C12H12CdI2N6 (P-1)
functional: r2SCAN+rVV10
shear modulus: 6.2 GPa
Young's modulus: 16.5 GPa
ν: 0.33
density ρ: 2.58 g/cm3
K: 13.5 GPa
Ranganathan–Ostoja-Starzewski anisotropy index: 7.7